Calculated properties

LDA gives LaIrSiP (P4/nmm) a formation enthalpy of -1.19 eV per atom. In experiments on unstrained In2S3 (β, I41/amd), the smallest direct gap is 2.03 eV (300 K, optical). LMBJ gives ε-indium sulfide ([0001] axis strained by +1.5%, remaining dimensions unchanged) a theoretical smallest valence-to-conduction band gap at the same k-point of 1.852 eV. r²SCAN predicts that Zr₂MnCu (Immm) (biaxially strained by -1.5% in the (001) plane) has a longest Cu–X distance (X = first-shell neighbor) of 3.239 angstrom and a strain perpendicular to the (001) plane of 1.648 %. PBEsol gives Au2AgPd7Sn2 (Cm) a formation enthalpy of -0.28 eV per atom. PET-OMat-S (machine-learned potential) gives In₃Ga₂N₄As (I4̄m2) a lowest ω_opt(Γ) (< 0 if imaginary) of 41.99 cm⁻¹. PET-OMat-S (machine-learned potential) gives Au2CdSiS3Se (Cm) (remark: doubtful: it relaxed to a cell whose proportions differ from the given one's by over 8%; without LO-TO splitting) a maximum zone-center phonon frequency (no LO-TO splitting) of 483 cm⁻¹. PBEsol predicts that CrNi5 (Cmmm) has a net magnetic moment μ of 0.25 μ_B/atom. r²SCAN predicts that Cd₅MgSSe₅ (P3m1) has a theoretical density of 5.033 g/cm3, an average nearest-neighbor distance of 2.613 angstrom, a unit-cell parameter a of 4.287 angstrom, a unit-cell edge length c of 21.00 angstrom and an average nearest-neighbor distance at the 4-coordinate Mg site of 2.555 angstrom. PET-OMat-S (machine-learned potential) predicts that Hf3Pt (Pm-3n) has a longitudinal wave speed cL in a polycrystal of 3.522 km s⁻¹, a polycrystalline shear wave velocity of 1.639 km s⁻¹ and a θD from elastic constants of 203.3 K. PBEsol gives Na₂ThAs₂ (P3̄m1) a lowest ω_opt(Γ) (< 0 if imaginary) of 108.8 cm⁻¹, an orientationally averaged electronic relative permittivity εr,∞ of 10.54 and a directionally averaged long-wavelength refractive index of 3.246. r²SCAN+D3(BJ) predicts that C₈H₇NS₂ (P2₁) has a V/N of 11.0 Å^3/atom. PBEsol gives SrO2 (Pnma) (remark: doubtful: the k-points may have missed a band edge, or a crossing of bands) an electron band mass of 1.13 m_0. r²SCAN predicts that MnCo4Pd4 (I4/mmm) has a single-crystal elastic constant C13 of 151.3 GPa, a single-crystal elastic constant C33 of 220.9 GPa, a single-crystal elastic constant C44 of 90.93 GPa, a largest atomic spin magnetic moment of 4.065 μB, a Poisson's ratio νH in the Hill approximation of 0.341 and a longitudinal wave speed cL in a polycrystal of 5.059 km s⁻¹. PET-OMat-S (machine-learned potential) gives CeBiTe (P4/nmm) a V/N of 31.7 Å^3/atom. rMS-RPBEl predicts that MoNi2Zn (P4/mmm) has an average DOS within approximately ±0.2 eV of the Fermi level of 0.684 states/eV per atom and an avg. Fermi velocity vF of 3.771 10⁵ m/s. HSE06 predicts that Y₂AsSb (P3m1) has an average DOS within approximately ±0.2 eV of the Fermi level of 0.107 states/eV per atom. r²SCAN predicts that Mg₄La₂PtLi (Amm2) has an average DOS within approximately ±0.2 eV of the Fermi level of 0.547 states/eV per atom, a Hill shear modulus of 21.98 GPa, an E_VRH of 56.71 GPa, a Poisson's ratio νH in the Hill approximation of 0.290, a longitudinal wave speed cL in a polycrystal of 3.912 km s⁻¹ and a polycrystalline shear wave velocity of 2.126 km s⁻¹. HSE06 predicts that Ba₂AlAgO₄ (P4/mmm) has a theoretical density of 6.271 g/cm3, an average nearest-neighbor distance of 2.164 angstrom, a unit-cell parameter a of 3.900 angstrom, a unit-cell edge length c of 8.243 angstrom and an average nearest-neighbor distance at the 6-coordinate Al site of 1.995 angstrom. AM05 gives AgP3O8 (C2/m) a V/N of 12.8 Å^3/atom. PET-MAD-S 1.6+D3(BJ) (machine-learned potential) predicts that Ba₃ZrSn₂O₉ (P4/mmm) (at 3 gigapascals) has a V/N of 14.0 Å^3/atom. HSE06+BSE gives CdBe2S3 (Cc) (on the lattice of MgBe2S3) a R(589 nm) of 19.40 % and a real part of the complex refractive index at 589 nm of 2.574. HSE06 predicts that MnIrCoAl (P4₂/mmc) (remark: doubtful: it includes the strain energy of another functional's geometry) has an E − E(F4̄3m ordering) of 28.98 meV atom⁻¹. r²SCAN gives ε-tricobalt nitride (biaxially strained by -1.6% in the (101̄0) plane) a net magnetic moment μ of 0.91 μ_B/atom. HSE06 predicts that Mg2Zn4Se4TeS (Cm) has a theoretical smallest valence-to-conduction band gap at the same k-point of 2.579 eV and a hole conductivity effective mass (directional harmonic mean) of 0.392 m_0.